IrRuNb6 (Pm-3, no. 200) by DFT (r2SCAN) -> shear modulus 101 GPa, Young's modulus 264 GPa, Poisson ratio 0.31, density 10.4 g/cm³, hydrostatic bulk modulus 227 GPa, universal anisotropy index 0.58
Hf2Pd2Zn3 (C2/m) by DFT (r2SCAN) -> shear modulus 58.8 GPa, Young's modulus 155 GPa, Poisson ratio 0.32, density 11 g/cm³, hydrostatic bulk modulus 142 GPa, universal anisotropy index 0.25
Al3Pd2Ti3 (Immm, no. 71) by DFT (r2SCAN) -> shear modulus 59.4 GPa, Young's modulus 155 GPa, Poisson ratio 0.30, density 5.83 g/cm³, hydrostatic bulk modulus 131 GPa, universal anisotropy index 1.8
PtIr2Rh9 (P4/mmm, no. 123) by DFT (r2SCAN) -> shear modulus 166 GPa, Young's modulus 419 GPa, Poisson ratio 0.27, density 15 g/cm³, hydrostatic bulk modulus 297 GPa, universal anisotropy index 0.23
Eu2KI5 (P2_1/c, no. 14) by r2SCAN+rVV10 -> shear modulus 11.0 GPa, Young's modulus 28.2 GPa, Poisson ratio 0.28, density 5.28 g/cm³, hydrostatic bulk modulus 21.0 GPa, universal anisotropy index 0.18
Y2Cu4GaGe3 (P-4m2) by DFT (r2SCAN) -> shear modulus 50.5 GPa, Young's modulus 131 GPa, Poisson ratio 0.30, density 7.18 g/cm³, hydrostatic bulk modulus 109 GPa, universal anisotropy index 0.61
TaRhTe4 (Pmn21) by r2SCAN+rVV10 -> shear modulus 18.6 GPa, Young's modulus 48.0 GPa, Poisson ratio 0.29, density 8.27 g/cm³, hydrostatic bulk modulus 31.9 GPa, universal anisotropy index 4.2
TiMnSi (P-62m) by DFT (r2SCAN) -> shear modulus 88.8 GPa, Young's modulus 215 GPa, Poisson ratio 0.21, density 5.08 g/cm³, hydrostatic bulk modulus 124 GPa, universal anisotropy index 0.56